Calculations on Zr3Ni12Ga (P4/mmm) with r2SCAN yield a magnetic polarization J of 0.014 T and a DOS spin polarization at E_F of -55 %.

Calculations on VCrMn (P4mm) with r2SCAN yield a magnetic polarization J of 0.061 T and a DOS spin polarization at E_F of -24 %.

With r2SCAN, we obtain for Ta4Fe2N (Fd-3m) a magnetic polarization J of 0.54 T and a DOS spin polarization at E_F of 4 %.

With r2SCAN, we obtain for Mg2FeRh5Si2 (P4/mbm) a magnetic polarization J of 0.36 T and a DOS spin polarization at E_F of 0.0 %.

Calculations on NiRh3Ir3 (P63/m) with r2SCAN yield a magnetic polarization J of 0.26 T and a DOS spin polarization at E_F of 6 %.

Calculations on Fe12CoGe3 (Pm-3m) with r2SCAN yield a magnetic polarization J of 2.00 T and a DOS spin polarization at E_F of -50 %.

Calculations on Rb2Pu2HfSe6 (C2/m) with r2SCAN+rVV10 yield a magnetic polarization J of 0.33 T.

With r2SCAN+rVV10, we obtain for Sr5Sb3 (P63/mcm) a magnetic polarization J of 0.039 T and a DOS spin polarization at E_F of 13 %.

With r2SCAN, we obtain for Co13Zn3 (Amm2) a magnetic polarization J of 1.56 T and a DOS spin polarization at E_F of -64 %.

With r2SCAN+U, we obtain for Li2Mn3CrO8 (C2/m) a magnetic polarization J of 0.59 T.

With r2SCAN, we obtain for CuMnSn2Se5 (Cmc21) a magnetic polarization J of 0.17 T and a DOS spin polarization at E_F of 54 %.

With r2SCAN+U, we obtain for Pu2Br2Cl3 (C2/m) a magnetic polarization J of 0.68 T and a DOS spin polarization at E_F of 100 %.